Computed values

beta-gallia (space group No. 12), Al-Li pair ($\mathrm{Al_{Ga}}$–$\mathrm{Li_{Ga}}$), charge 0, spin 1, on the Ga site with 4 O at a mean 1.84 Å and the Ga site with 6 O at a mean 2.00 Å, about C1 symmetry, nucleus: O with 3 Ga at 1.85 to 2.00 Å, 2.49 Å from the atom with the most spin by DD-PBE0 on HSE06 geometries -> isotropic ¹⁷O hyperfine constant A$_{iso}$ -16.5 MHz, anisotropic ¹⁷O hyperfine coupling constant b (A∥ = a + 2b) -10.8 MHz, ¹⁷O NQCC 3.65 MHz, spin density integrated over the atom's Voronoi cell 0.121 electrons
monoclinic hafnium dioxide (space group No. 14), vanadium substitutional on Hf, charge -2, spin 3/2, about C1 symmetry, nucleus: O with 3 Hf at 2.09 to 2.19 Å and 1 V at 2.20 Å, 2.2 Å from the atom with the most spin by DD-PBE0 on HSE06 geometries -> isotropic ¹⁷O hyperfine constant A$_{iso}$ 1.59 MHz, anisotropic ¹⁷O hyperfine coupling constant b (A∥ = a + 2b) 0.31 MHz, ¹⁷O NQCC -0.74 MHz, spin density integrated over the atom's Voronoi cell 0.032 electrons
hafnium zirconate (space group No. 7), F-Y pair ($\mathrm{F_{O}}$–$\mathrm{Y_{Hf}}$), polar orthorhombic phase, Hf and Zr in alternate (001) planes, charge -1, spin 1/2, on the O site with 1 Hf and 2 Zr at a mean 2.11 Å, about C1 symmetry, nucleus: O with 2 Zr at 2.14 to 2.17 Å and 2 Hf at 2.14 to 2.19 Å, 2.17 Å from the atom with the most spin by PBEsol on HSE06 geometries (remark: this charge is never the stable one) -> isotropic ¹⁷O hyperfine constant A$_{iso}$ -0.39 MHz, anisotropic ¹⁷O hyperfine coupling constant b (A∥ = a + 2b) -6.06 MHz, ¹⁷O NQCC -0.74 MHz, spin density integrated over the atom's Voronoi cell 0.078 electrons
alpha-aluminium oxide, C-Si pair ($\mathrm{C_{O}}$–$\mathrm{Si_{Al}}$), charge 0, spin 1/2, about C1 symmetry, nucleus: O with 4 Al at 1.85 to 1.97 Å, 2.74 Å from the atom with the most spin by DD-PBE0 on HSE06 geometries -> isotropic ¹⁷O hyperfine constant A$_{iso}$ -25.0 MHz, anisotropic ¹⁷O hyperfine coupling constant b (A∥ = a + 2b) -5.12 MHz, ¹⁷O NQCC 2.32 MHz, spin density integrated over the atom's Voronoi cell 0.035 electrons
monoclinic zirconium oxide (space group No. 14), La-Ta pair ($\mathrm{La_{Zr}}$–$\mathrm{Ta_{Zr}}$), charge -1, spin 1/2, about C1 symmetry, nucleus: O with 1 Ta at 2.04 Å and 2 Zr at 2.10 to 2.15 Å, 2.04 Å from the atom with the most spin by DD-PBE0 on HSE06 geometries -> isotropic ¹⁷O hyperfine constant A$_{iso}$ 3.63 MHz, anisotropic ¹⁷O hyperfine coupling constant b (A∥ = a + 2b) -2.81 MHz, ¹⁷O NQCC -1.73 MHz, spin density integrated over the atom's Voronoi cell 0.031 electrons
α-quartz GeO2 (space group P3121), Hf on Ge's site next to Hf on Ge's site, charge +1, spin 1/2, about C1 symmetry, nucleus: O with 1 Ge at 1.73 Å and 1 Hf at 1.92 Å, 2.68 Å from the atom with the most spin by PBEsol on HSE06 geometries (remark: a lower, rearranged state exists) -> isotropic ¹⁷O hyperfine constant A$_{iso}$ -1.91 MHz, anisotropic ¹⁷O hyperfine coupling constant b (A∥ = a + 2b) -10.4 MHz, ¹⁷O NQCC -4.43 MHz, spin density integrated over the atom's Voronoi cell 0.065 electrons
hexagonal La2O3 (space group P-3m1), Hf on La's site next to Sr on La's site, charge +1, spin 1/2, about C1 symmetry, nucleus: O with 1 O at 2.42 Å and 5 La at 2.66 to 2.81 Å, with the most spin by HSE06 (remark: a lower, rearranged state exists) -> isotropic ¹⁷O hyperfine constant A$_{iso}$ -58.1 MHz, anisotropic ¹⁷O hyperfine coupling constant b (A∥ = a + 2b) -111 MHz, ¹⁷O NQCC -13.0 MHz, electric field gradient asymmetry parameter 0.05, spin density integrated over the atom's Voronoi cell 0.746 electrons, site-projected net spin of s character (PAW sphere) 0.013 electrons
quartz (silicon dioxide) (space group No. 154), interstitial K ($\mathrm{K_{i}}$), charge 0, spin 1/2, about C1 symmetry, nucleus: O with 2 Si at 1.58 to 1.68 Å, 1.68 Å from the atom with the most spin by r2SCAN on HSE06 geometries (remark: this charge is never the stable one; in a test radical the isotropic part was over 25% off the all-electron value) -> isotropic ¹⁷O hyperfine constant A$_{iso}$ -141 MHz, anisotropic ¹⁷O hyperfine coupling constant b (A∥ = a + 2b) -14.5 MHz